Calculated properties

[rev-vdW-DF2] solid Mn(C14H23)2 (C14H23 has SMILES CC(C)c1cc(C(C)C)c(C(C)C)[cH-]1), molecular crystal, space group P-1, 1 formula unit per primitive cell (remark: this method missed its lab check on differences between like compounds; probably too high, as the crystal has no thermal expansion or disorder): S_gas − S_solid at 298 K and 1 bar = 253 J/(mol K)
[rev-vdW-DF2] sublimation In2(dmae)2(Me)4(s) → In2(dmae)2(Me)4(g), molecular crystal, space group Pna21 (remark: this method missed its lab check on differences between like compounds; probably too high, as the crystal has no thermal expansion or disorder): S_gas − S_solid at 298 K and 1 bar = 249 J/(mol K)